Crystal	Symmetry	System	Method	Result
rhombohedral AuCrTe2	R-3m, rhombohedral	-	DFT (PBEsol)	net magnetic moment 0.75 μB/atom
rhombohedral NaScS2	R-3m, rhombohedral	(11-20) surface plane, d_slab = 7.4 Å	HISS	calculated band gap 3.66 eV